decomposition of SiH2I2* to SiHI2* + H* over silicon-terminated TaSi2(10-12) with preadsorbed iodine (6.5 atoms/nm²), surface cell area 1.53 nm² | optB88-vdW//rev-vdW-DF2 (remark: the same calculation in rev-vdW-DF2 missed its lab check on clean surfaces' barriers; the barrier may be far too high, as the path may not begin at the reactant's lowest pose; the surface itself rearranges; the search may have missed a lower arrangement of the layer; a lower path, on which other bonds change too, may exist; it binds differently on the clean surface; the clean surface's value is doubtful) | change in apparent activation energy relative to the clean surface, both measured from the gas phase 2.72 eV
AlH(CH3)2* → Al(CH3)2* + H*, Al/Ni-terminated NiAl(110), 1.2 iPr-amd nm⁻² precoverage, 1.64 nm² cell, iPr-amd: N,N'-diisopropylacetamidinate | RPBE//rev-vdW-DF2 (remark: the clean surface's cell may differ in width) | change in apparent activation energy relative to the clean surface, both measured from the gas phase 0.48 eV
CH3CH2I* → CH3CHI* + H* on Mo(110) precovered with 10.7 F/nm², surface cell area 1.12 nm² | optB88-vdW//rev-vdW-DF2 (remark: the same calculation in rev-vdW-DF2 missed its lab check on clean surfaces' barriers; the layer has a lower arrangement that the search missed; the layer rearranges into a higher form than its reference, and a lower one may exist; the clean surface's value is doubtful) | change in apparent activation energy relative to the clean surface, both measured from the gas phase 1.18 eV
surface reaction Rh(acac)(CO)2* → Rh(CH3C(O)CHC(CH2)O)(CO)2* + H* on the Rh(211) surface carrying 7.9 preadsorbed NH per square nanometre, 1.78 nm² cell, acac: acetylacetonate | r2SCAN+rVV10//rev-vdW-DF2 (remark: the same calculation in rev-vdW-DF2 missed its lab check on clean surfaces' barriers; the slab's lower magnetic state isn't used; it binds differently on the clean surface) | change in apparent activation energy relative to the clean surface, both measured from the gas phase 3.44 eV
H2O* → OH* + H* on Ru(10-15) precovered with 5.9 C2H5/nm², surface cell area 1.35 nm² | optB88-vdW//rev-vdW-DF2 (remark: the same calculation in rev-vdW-DF2 missed its lab check on clean surfaces' barriers; the layer has a lower arrangement that the search missed; the search may have missed a lower arrangement of the layer; it binds differently on the clean surface) | change in apparent activation energy relative to the clean surface, both measured from the gas phase 0.63 eV
reaction Ru(tmm)(CO)3* → Ru(CO)3* + tmm* on Al-terminated RuAl(100) precovered with 3.1 CH3CH(CH2)CH3 per nm², 1.61 nm² cell, tmm: trimethylenemethane | r2SCAN+rVV10//rev-vdW-DF2 (remark: the same calculation in rev-vdW-DF2 missed its lab check on clean surfaces' barriers; only an estimate, as no saddle converged; the clean surface's value is doubtful) | change in apparent activation energy relative to the clean surface, both measured from the gas phase 3.26 eV
N2H4* → 2 NH2* reaction on the (211) facet of Ir carrying 1.6 EtCp ligands per nm², surface cell area 1.82 nm² | RPBE//rev-vdW-DF2 (remark: the clean surface's cell may differ in width) | change in apparent activation energy relative to the clean surface, both measured from the gas phase 0.49 eV
the reaction SiH3CH3* → CH3* + SiH3* on Ni/Si-terminated NiSi(111) precovered with 1.9 dmap per nm², 1.54 nm² cell, dmap: 1-dimethylamino-2-propoxide | r2SCAN+rVV10//rev-vdW-DF2 (remark: the same calculation in rev-vdW-DF2 missed its lab check on clean surfaces' barriers; the layer has a lower arrangement that the search missed; a lower path, on which other bonds change too, may exist; the clean surface was searched harder than the layer; the clean surface's cell may differ in width) | change in apparent activation energy relative to the clean surface, both measured from the gas phase 0.48 eV
Si3H8* → SiH3SiH2SiH2* + H* on Si-terminated C54-TiSi2(111) with 8.8 Br/nm² preadsorbed, surface cell area 1.36 nm² | optB88-vdW//rev-vdW-DF2 (remark: the same calculation in rev-vdW-DF2 missed its lab check on clean surfaces' barriers; the layer has a lower arrangement that the search missed; the surface itself rearranges; counts from the reactant's rearranged layer; the top may be too high, as its layer is in a higher form than the reactant's; the search may have missed a lower arrangement of the layer; may include a further rebuilding of the surface; the layer is metastable; it binds differently on the clean surface) | change in apparent activation energy relative to the clean surface, both measured from the gas phase 2.31 eV
reaction Sc(Me-amd)3* → Sc(CH3NC(CH3)NCH2)(Me-amd)2* + H* on Al/Sc-terminated Al3Sc(111) precovered with 10.3 Sc per nm², 2.03 nm² cell, Me-amd: N,N'-dimethylacetamidinate | r2SCAN+rVV10//rev-vdW-DF2 (remark: the same calculation in rev-vdW-DF2 missed its lab check on clean surfaces' barriers; the barrier may be too high, as the path starts above the reactants' lowest state; the surface itself rearranges; it binds differently on the clean surface) | change in apparent activation energy relative to the clean surface, both measured from the gas phase -4.92 eV
reaction H2* → 2 H* on Al/Ir-terminated IrAl(110) precovered with 3.9 Al per nm², surface cell area 1.02 nm² | RPBE//rev-vdW-DF2 (remark: the clean surface's value is doubtful; it binds differently on the clean surface) | change in apparent activation energy relative to the clean surface, both measured from the gas phase 1.10 eV
SiH2Cl2* → SiHCl2* + H* on the Si-terminated CoSi2(111) surface with 1.8 PF3/nm² preadsorbed, surface cell area 1.12 nm² | r2SCAN+rVV10//rev-vdW-DF2 (remark: the same calculation in rev-vdW-DF2 missed its lab check on clean surfaces' barriers; the clean surface's value is doubtful) | change in apparent activation energy relative to the clean surface, both measured from the gas phase 0.17 eV
reaction AlI3* → AlI2* + I* on Al-terminated γ-TiAl(110) precovered with 17.5 Al per nm², surface cell area 1.37 nm² | RPBE//rev-vdW-DF2 (remark: the clean surface's value is doubtful) | change in apparent activation energy relative to the clean surface, both measured from the gas phase 0.68 eV
reaction Cu(dmap)2* → Cu(dmap)* + dmap* on Al-terminated θ-CuAl2(001) precovered with 16.4 H per nm², 1.83 nm² cell, dmap: 1-dimethylamino-2-propoxide | optB88-vdW//rev-vdW-DF2 (remark: the same calculation in rev-vdW-DF2 missed its lab check on clean surfaces' barriers; the surface itself rearranges; the layer rearranges into a higher form than its reference, and a lower one may exist; may include a further rebuilding of the surface; the clean surface's value is doubtful; it binds differently on the clean surface; the top lies below the separated reactants or products) | change in apparent activation energy relative to the clean surface, both measured from the gas phase 1.16 eV
reaction Si2H6* → 2 SiH3* on Si-terminated tetragonal MoSi2(112) precovered with 2.4 (CH3)3CN per nm², surface cell area 1.65 nm² | optB88-vdW//rev-vdW-DF2 (remark: the same calculation in rev-vdW-DF2 missed its lab check on clean surfaces' barriers; the clean surface's cell may differ in width) | change in apparent activation energy relative to the clean surface, both measured from the gas phase 0.72 eV
reaction Co(iPr-amd)2* → Co(CH3CH(CH2)NC(CH3)NCH(CH3)CH3)(iPr-amd)* + H* on Co/Si-terminated CoSi(100) precovered with 0.6 iPr-amd per nm², 1.56 nm² cell, iPr-amd: N,N'-diisopropylacetamidinate | r2SCAN+rVV10//rev-vdW-DF2 (remark: the same calculation in rev-vdW-DF2 missed its lab check on clean surfaces' barriers; the barrier may be far too high, as the path may not begin at the reactant's lowest pose; the clean surface was searched harder than the layer; the slab's lower magnetic state isn't used; may be off by tenths of an eV, from the treatment of spin; may be bound too weakly, as this method favours another spin; it binds differently on the clean surface) | change in apparent activation energy relative to the clean surface, both measured from the gas phase 2.35 eV
decomposition of SiH2Cl2* to SiH2Cl* + Cl* on Ru/Si-terminated RuSi(110) in the CsCl structure type, preloaded with 12.3 O/nm², surface cell area 0.97 nm² | RPBE//rev-vdW-DF2 (remark: the layer has a lower arrangement that the search missed; the surface itself rearranges; the layer rearranges into a higher form than its reference, and a lower one may exist; the search may have missed a lower arrangement of the layer; may include a further rebuilding of the surface; only an estimate, as no saddle converged; it binds differently on the clean surface) | change in apparent activation energy relative to the clean surface, both measured from the gas phase 2.79 eV
reaction Pt(CH3)3(Cp)* → Pt(CH2)(CH3)2(Cp)* + H* on Si-terminated PtSi(011) (axes b < a < c) precovered with 15.8 Si per nm², surface cell area 1.58 nm² | RPBE//rev-vdW-DF2 (remark: the search may have missed a lower arrangement of the layer; it binds differently on the clean surface) | change in apparent activation energy relative to the clean surface, both measured from the gas phase 0.69 eV
AlH(CH3)2(ads) → AlH(CH3)(ads) + CH3(ads) on the Al-terminated (110) surface of Al3Ti at a CH3CH(CH3)O precoverage of 3.6 nm⁻², surface cell area 1.4 nm² | rev-vdW-DF2 (remark: this method missed its lab check on clean surfaces' barriers; the layer rearranges into a higher form than its reference, and a lower one may exist; only an estimate, as no saddle converged; the clean surface's value is doubtful) | change in apparent activation energy relative to the clean surface, both measured from the gas phase 0.54 eV
decomposition of Si2Cl6* to SiCl2SiCl3* + Cl* over silicon-terminated Mo3Si(110) with preadsorbed bromine (5.9 atoms/nm²), surface cell area 1.35 nm² | r2SCAN+rVV10//rev-vdW-DF2 (remark: the same calculation in rev-vdW-DF2 missed its lab check on clean surfaces' barriers; DFT didn't follow the whole path; it binds differently on the clean surface; the clean surface's value is doubtful) | change in apparent activation energy relative to the clean surface, both measured from the gas phase 1.53 eV
Al(CH3)2Cl* → Al(CH3)2* + Cl* on the Al-terminated Al3Ta(110) surface with 3.6 N(CH3)2/nm² preadsorbed, surface cell area 1.4 nm² | r2SCAN+rVV10//rev-vdW-DF2 (remark: the same calculation in rev-vdW-DF2 missed its lab check on clean surfaces' barriers; the layer rearranges into a higher form than its reference, and a lower one may exist; the clean surface's value is doubtful) | change in apparent activation energy relative to the clean surface, both measured from the gas phase 0.81 eV